Computed values

Ca2Ir3ZnGa4 (P-4m2), neutral C interstitial, 30-atom cell by TASK => DOS within ~0.4 eV of E_F 0.382 states/eV per atom
La2Pd3PtAgGa3 (Cm) by r2SCAN => DOS within ~0.4 eV of E_F 0.541 states/eV per atom
PtSnS (Pca21), (100) surface plane, film 12.2 angstroms in thickness by HSE12 => E_vac − E_VBM 5.09 eV
delta-Al3Ni2 (P-3m1), Li substituting for Al (6-fold site), 1 in 18 by AM05 => DOS within ~0.4 eV of E_F 0.328 states/eV per atom
ordered Cr3Sn0.75Si0.25 (Fm-3) by r²SCAN+rVV10 => calculated band gap 0.00 eV
MgAg3ZnGa (P21/m), (100) surface plane, film 7.4 angstroms in thickness by HSE06 => WF 4.24 eV
Y2AuZn3Ga4 (C222), Ge at the Ga position (Ge_Ga) (site 1 of 3), 1 out of 12 by r2SCAN => DOS within ~0.4 eV of E_F 0.299 states/eV per atom
ordered CdS0.5Se0.5 (Pmm2), In at the Cd position (In_Cd) (site 5 of 6), 1 out of 16 by HSE06 => calculated largest eigenvalue gap in the neighborhood of the Fermi level 1.376 eV, calculated HOMO-LUMO energy gap ΔE_HL 0.000 eV
BaIn3Bi2 (C2/m) by r2SCAN => V/N 33.4 Å^3/atom
MgCo6AsP3 (P-6m2), Mn substituting for Co (4-fold site), 1 in 18 by rev-vdW-DF2 => DOS within ~0.4 eV of E_F 0.660 states/eV per atom
ordered AlP0.5As0.5 (P-6m2), (11-20) surface plane, film 9.1 angstroms in thickness by r2SCAN => conduction band minimum below the vacuum level 3.92 eV
Cu2CdSnS3Se (Cm), neutral S interstitial, 32-atom cell, from the pure elements by LDA (remark: doubtful: it includes the strain energy of another functional's geometry) => formation energy E_f 1.07 eV
SnZr2STe4Se (Cm) by PBEsol => transverse acoustic velocity v_T in polycrystalline form 1.406 km s⁻¹, elastic-constant Debye temperature T_D 153.9 K
Ca2MgS3 (P-3m1), Sb substituting for Mg, 1 in 4 by MACE-MPA-0 (machine-learned potential) => substitution energy E_sub 3.32 eV
Ti4MoIr3 (I4/mmm) by PET-OMAD-S (machine-learned potential) => shear modulus (VRH average) 83.40 GPa, Young's modulus (Voigt–Reuss–Hill average) 221.4 GPa, elastic constant C11 334.4 GPa, elastic constant C12 141.7 GPa, elastic constant C13 161.3 GPa, elastic constant C33 327.3 GPa
Ni2Cu2AlIn2 (Amm2) by r2SCAN (remark: doubtful: the cell and its end members may not have kept one structure) => E_mix (ref. Ni2Cu2Al3 and Ni2Cu2In3, both I4mm) 44.64 meV atom⁻¹